Computed values

amorphous InGaZnO4 generated with a cooling rate of 270 K/ps, O atom (bonded to 2 Ga and 2 Zn at 1.84 to 2.26 Å), non-defective cell, melt-quench realization 8; HSE06 on r²SCAN geometries (remark: such values missed their lab check; a learned potential made the glass); quadrupole coupling C_Q of ¹⁷O: -3.45 MHz
non-crystalline In–Ga–Zn oxide with [In]:[Ga]:[Zn] = 2:2:1, O atom (bonded to 3 Ga at 1.81 to 1.90 Å), non-defective cell, melt-quench realization 2; LAK on r²SCAN geometries (remark: such values missed their lab check; a learned potential made the glass); quadrupole coupling C_Q of ¹⁷O: 5.52 MHz
non-crystalline In–Ga–Zn oxide with [In]:[Ga]:[Zn] = 3:2:1, O atom (bonded to 1 In and 2 Ga; 3.34 Å from the defect) at an O vacancy holding one H (charge -1; as H on metal; the missing O was bonded to 2 In and 2 Ga; nearest metals Ga at 2.0 Å, In at 2.1 Å, In at 2.2 Å, Ga at 2.2 Å and In at 3.5 Å); DFT (r2SCAN) (remark: such values missed their lab check; a learned potential made the glass; metals trap two of the electrons, and in HSE06 such forms are almost never as stable as charge +1); quadrupole coupling C_Q of ¹⁷O: 3.33 MHz; field-gradient asymmetry η: 0.34
Ga2O3 in the amorphous state, O atom (bonded to 3 Ga at 1.85 to 1.98 Å) (the higher in coupling of 2 such), non-defective cell, melt-quench realization 3; DFT (r2SCAN) (remark: such values missed their lab check; a learned potential made the glass); quadrupole coupling C_Q of ¹⁷O: 3.86 MHz; field-gradient asymmetry η: 0.78
non-crystalline In–Ga–Zn oxide with [In]:[Ga]:[Zn] = 1:1:4, O atom (bonded to 2 In, 1 Ga and 1 Zn; 2.91 Å from the defect) at interstitial H (charge -1; as H on metal; nearest metals In at 1.8 Å, Ga at 2.4 Å, Zn at 2.6 Å, Zn at 2.7 Å and Ga at 3.3 Å); DFT (r2SCAN) (remark: such values missed their lab check; a learned potential made the glass; usually not the lowest form at this charge); quadrupole coupling C_Q of ¹⁷O: -2.88 MHz; field-gradient asymmetry η: 0.57
amorphous In-Ga-Zn oxide (In:Ga:Zn = 4:2:3), O atom (bonded to 1 Ga and 3 Zn at 1.96 to 2.10 Å), defect-free, quenched sample 5; LAK on r²SCAN geometries (remark: such values missed their lab check; a learned potential made the glass); quadrupole coupling C_Q of ¹⁷O: 2.84 MHz
non-crystalline In-Ga oxide of metal composition In:Ga = 1:1, O atom (bonded to 3 In and 1 Ga; 3.20 Å from the defect) at interstitial H (charge -1; as a hydroxyl; nearest metals In at 2.7 Å, In at 2.7 Å, Ga at 2.9 Å, In at 3.0 Å and In at 3.0 Å); LAK on r²SCAN geometries (remark: such values missed their lab check; a learned potential made the glass; metals trap two of the electrons, and in HSE06 such forms are almost never as stable as charge +1); quadrupole coupling C_Q of ¹⁷O: 2.91 MHz
non-crystalline In-Ga oxide of metal composition In:Ga = 3:1, O atom (bonded to 3 In and 1 Ga at 2.09 to 2.24 Å), non-defective cell, melt-quench realization 3; HSE06 on r²SCAN geometries (remark: such values missed their lab check; a learned potential made the glass; the sign means little, as η is near 1); quadrupole coupling C_Q of ¹⁷O: -1.78 MHz
non-crystalline In–Ga–Zn oxide with [In]:[Ga]:[Zn] = 2:1:1, O atom (bonded to 1 In, 1 Ga and 1 Zn; 2.83 Å from the defect) at an O vacancy (charge 0; the missing O was bonded to 4 In; nearest metals In at 1.9 Å, In at 2.2 Å, In at 2.6 Å, In at 2.7 Å and Zn at 3.2 Å); DFT (r2SCAN) (remark: such values missed their lab check; a learned potential made the glass); quadrupole coupling C_Q of ¹⁷O: 5.51 MHz; field-gradient asymmetry η: 0.60
non-crystalline Ga-Zn oxide of metal composition Ga:Zn = 5:1, O atom (bonded to 2 Ga and 1 Zn; 3.54 Å from the defect) at interstitial H (charge -1; as H on metal; nearest metals Ga at 1.7 Å, Ga at 2.0 Å, Ga at 2.5 Å, Zn at 2.9 Å and Ga at 3.1 Å); DFT (r2SCAN) (remark: such values missed their lab check; a learned potential made the glass; usually not the lowest form at this charge); quadrupole coupling C_Q of ¹⁷O: 5.37 MHz; field-gradient asymmetry η: 0.15
non-crystalline In–Ga–Zn oxide with [In]:[Ga]:[Zn] = 1:3:6, O atom (bonded to 1 Ga and 3 Zn; 2.76 Å from the defect) at an O vacancy (charge 0; the missing O was bonded to 2 Ga and 1 Zn; nearest metals Ga at 1.3 Å, Ga at 1.7 Å, Zn at 2.3 Å, Ga at 3.1 Å and Zn at 3.1 Å); DFT (r2SCAN) (remark: such values missed their lab check; a learned potential made the glass); quadrupole coupling C_Q of ¹⁷O: 2.19 MHz; field-gradient asymmetry η: 0.29
non-crystalline In–Ga–Zn oxide with [In]:[Ga]:[Zn] = 1:4:1, O atom (bonded to 3 Ga and 1 Zn; 2.67 Å from the defect) at interstitial H (charge +1; as a hydroxyl; nearest metals Ga at 2.3 Å, Zn at 2.5 Å, Ga at 2.5 Å, Ga at 2.5 Å and Zn at 2.8 Å); DFT (r2SCAN) (remark: such values missed their lab check; a learned potential made the glass); quadrupole coupling C_Q of ¹⁷O: 2.10 MHz; field-gradient asymmetry η: 0.19
amorphous In-Ga-Zn oxide (In:Ga:Zn = 5:1:3), O atom (bonded to 3 In; 2.77 Å from the defect) at an O vacancy holding one H (charge +1; as H on metal; the missing O was bonded to 1 Ga and 2 Zn; nearest metals Ga at 1.9 Å, Zn at 2.0 Å, Zn at 2.3 Å, In at 3.0 Å and Ga at 3.4 Å); HSE06 on r²SCAN geometries (remark: such values missed their lab check; a learned potential made the glass); quadrupole coupling C_Q of ¹⁷O: 5.85 MHz
non-crystalline In–Ga–Zn oxide with [In]:[Ga]:[Zn] = 4:1:1, O atom (bonded to 2 In and 1 Ga; 3.73 Å from the defect) at interstitial H (charge -1; as a hydroxyl; nearest metals Ga at 2.4 Å, In at 2.6 Å, In at 2.7 Å, In at 2.8 Å and In at 3.2 Å); LAK on r²SCAN geometries (remark: such values missed their lab check; a learned potential made the glass; metals trap two of the electrons, and in HSE06 such forms are almost never as stable as charge +1; includes a lasting rearrangement of the glass); quadrupole coupling C_Q of ¹⁷O: 5.45 MHz
non-crystalline In–Ga–Zn oxide with [In]:[Ga]:[Zn] = 3:1:2, O atom (bonded to 1 In, 1 Ga and 1 Zn; to 1 In, 1 Ga and 2 Zn without the defect; 3.10 Å from the defect) at interstitial H (charge +1; as a hydroxyl; nearest metals In at 2.5 Å, Zn at 2.5 Å, Zn at 2.5 Å, Ga at 2.7 Å and Ga at 3.0 Å); DFT (r2SCAN) (remark: such values missed their lab check; a learned potential made the glass); quadrupole coupling C_Q of ¹⁷O: 3.84 MHz; field-gradient asymmetry η: 0.18
non-crystalline In–Ga–Zn oxide with [In]:[Ga]:[Zn] = 1:1:2, O atom (bonded to 1 In, 1 Ga and 2 Zn; 2.84 Å from the defect) at an O vacancy (charge +2; the missing O was bonded to 1 In, 1 Ga and 2 Zn; nearest metals Zn at 2.4 Å, In at 2.5 Å, Zn at 2.7 Å, Zn at 2.9 Å and Ga at 3.0 Å); HSE06 on r²SCAN geometries (remark: such values missed their lab check; a learned potential made the glass; includes a lasting rearrangement of the glass; the sign means little, as η is near 1); quadrupole coupling C_Q of ¹⁷O: 3.65 MHz